Simulation summary

compound  functional  remark  valence offset (film less substrate) [eV]  conduction offset (film less substrate) [eV]
hexagonal ZnS(10-10) [4H polytype] grown on SnS2(0001)  r²SCAN+rVV10 with HSE06 band edges  -  0.98  2.14
MgSiAs2(101) grown on AgGaSe2(101), lattice match 3  r²SCAN+rVV10 with dielectric-dependent hybrid r²SCAN band edges  this method missed its lab check  -0.07  0.30
Ge(110) grown on ZnSnAs2(110)  r²SCAN+rVV10 with HSE06 band edges  not checked against measurements  0.39  0.41
cubic ZnS(110) grown on SiGe(110), lattice match 2  r²SCAN+rVV10 with dielectric-dependent hybrid r²SCAN band edges  this method missed its lab check  -2.37  0.57
HfS2(0001) grown on Cu2ZnSiS4(010)  r²SCAN+rVV10 with HSE06 band edges  -  -0.83  -1.68
AlGa3N4(010) [wurtzite (11-20)] grown on InGaN2(010) [wurtzite (10-10)]  r²SCAN+rVV10 with HSE06 band edges  -  -0.46  1.68
AlInN2(100) [wurtzite (11-20)] grown on Bi2MoO6(110)  r²SCAN+rVV10 with HSE06 band edges  -  0.72  0.19
LaYO3(100) grown on SnS(100)  r²SCAN+rVV10 with HSE06 band edges  -  -2.59  2.53